DFT results

At the GAM level, monoclinic SrMgZnCuSi2 [#12] (remark: doubtful: it includes the strain energy of another functional's geometry) shows a mixing energy relative to SrMgZn2Si2 and SrMgCu2Si2 in the P-3m1 structure of 4.009 meV/atom.
At the AM05 level, monoclinic Sr2Mg2ZnCu3Si4 [#8] (remark: doubtful: it includes the strain energy of another functional's geometry) shows a mixing energy relative to SrMgZn2Si2 and SrMgCu2Si2 in the P-3m1 structure of -0.284 meV/atom.